{"formula": "fluorinated monoclinic HfO2(-111), with 18.3 F per nm²", "case": "surface Hf atom (bonded to 3 O, 4 F and H; 2.2 Å below the adsorbate-free surface's top heavy atom) beside intact adsorbed Si2H6, coverage 0.76 per nm²", "xc": "PBEsol ΔSCF on r2SCAN+rVV10 geometries", "remark": "its lab check passed, but had no case like this; the surface is metastable, as it has a lower form; less sure, as electrons probably drifted into a level that the hole pulls down; less sure for a transition metal in a compound", "ΔBE(Hf 4f7/2) vs. the substrate peak [eV]": 0.88}
{"formula": "adsorbate-free Rh(111)", "case": "Hf atom (bonded to 3 N, H and C, and to 3 Rh of the surface) of intact adsorbed HfCp(NMe2)3, coverage 1.01 per nm²", "xc": "r2SCAN ΔSCF on r2SCAN+rVV10 geometries", "remark": "not checked against measurements; partly dissociated, with a bond stretched by over 18%; less sure for a transition metal in a compound", "core-level Hf 4f7/2 binding-energy shift (relative to Hf bonded to 3 N and 5 C in gaseous HfCp(NMe2)3, after adding the adsorbate-free surface's work function) [eV]": 0.04, "initial-state part of the Hf 4f7/2 shift (relative to Hf bonded to 3 N and 5 C in gaseous HfCp(NMe2)3, after adding the adsorbate-free surface's work function) [eV]": 2.22, "final-state (screening) part of the Hf 4f7/2 shift (relative to Hf bonded to 3 N and 5 C in gaseous HfCp(NMe2)3, after adding the adsorbate-free surface's work function) [eV]": -2.18}
{"formula": "bare Ge(100), with buckled dimers (p(2×2))", "case": "Hf atom (bonded to 4 I, and to Ge of the surface) of intact adsorbed HfI4, coverage 0.78 per nm²", "xc": "PBEsol ΔSCF on r2SCAN+rVV10 geometries", "remark": "not checked against measurements; less sure, as electrons probably drifted into a level that the hole pulls down; less sure for a transition metal in a compound", "Hf 4f7/2 core-level shift with respect to Hf bound to 4 I atoms in gaseous HfI4 [eV]": -1.84}
{"formula": "adsorbate-free Pt(111)", "case": "Hf atom (in C6H18HfN3; bonded to 3 N, and to 3 Pt of the surface) of the adsorbed product of the step Hf(NMe2)4 → Hf(NMe2)3* + NMe2*, coverage 0.94 per nm²", "xc": "PBEsol ΔSCF on r2SCAN+rVV10 geometries", "remark": "not checked against measurements; the program warned about the relaxation's electronic state; the product may have lower forms; less sure for a transition metal in a compound", "ΔBE(Hf 4f7/2) + Φ(adsorbate-free surface), relative to Hf coordinated to 4 N in gaseous Hf(NMe2)4 [eV]": 0.70}
{"formula": "β-Si3N4(0001) with 6.0 OH and 6.0 NH per nm²", "case": "Hf atom (in C12H33HfN4; bonded to 4 N, and to O of the surface) of reacted Hf(NEtMe)4 (turned into C12H33HfN4 (with H from the slab, on O)), coverage 0.67 per nm²", "xc": "HSE06 ΔSCF on r2SCAN+rVV10 geometries", "remark": "not checked against measurements; the surface is metastable, as it has a lower form; other products may be lower; less sure for a transition metal in a compound", "Hf 4f7/2 core-level shift (CLS) referenced to Hf coordinated by 4 N in the free Hf(NEtMe)4 molecule [eV]": 1.27}
{"formula": "Ru(0001) slab with H adatoms in threefold fcc sites at full monolayer coverage", "case": "Hf atom (in C12H33HfN4, which has no bond to the surface; bonded to 4 N) of reacted Hf(NEtMe)4 (turned into C12H33HfN4 (with H from the slab, with no bond to the surface)), coverage 0.63 per nm²", "xc": "RPBE ΔSCF on r2SCAN+rVV10 geometries", "remark": "not checked against measurements; other products may be lower; a charge-transfer final state, so the main line may lie higher; less sure for a transition metal in a compound", "core-level Hf 4f7/2 binding-energy shift (relative to Hf bonded to 4 N in gaseous Hf(NEtMe)4, after adding the adsorbate-free surface's work function) [eV]": 1.01}
{"formula": "clean, dimerized Si0.5Ge0.5(100) with p(2x2) dimer buckling", "case": "Hf atom (in C9H17HfN2; bonded to 2 N and 5 C, and to Ge of the surface) of reacted HfCp(NMe2)3 (split into C9H17HfN2 (on Ge) and C2H6N (on Si)), coverage 0.82 per nm²", "xc": "r2SCAN ΔSCF on r2SCAN+rVV10 geometries", "remark": "not checked against measurements; one random arrangement of the alloy; other products may be lower; less sure for a transition metal in a compound", "ΔE_B(Hf 4f7/2) vs. gas-phase CpHf[N(CH3)2]3 (Hf bonded to 3 N and 5 C) [eV]": 0.05, "initial-state part of the Hf 4f7/2 shift (relative to Hf bonded to 3 N and 5 C in gaseous HfCp(NMe2)3) [eV]": 1.62, "final-state (screening) part of the Hf 4f7/2 shift (relative to Hf bonded to 3 N and 5 C in gaseous HfCp(NMe2)3) [eV]": -1.57}